DFT results

C16H4F10N4 [P-1, triclinic] by r2SCAN+rVV10 -> C24 -0.9 GPa, C25 -0.7 GPa, C26 -10.8 GPa, C34 -2.0 GPa, C35 -6.1 GPa, C36 2.3 GPa
Fr2PbO3 [Cmcm] by r2SCAN meta-GGA -> average volume per atom 23.8 A^3/atom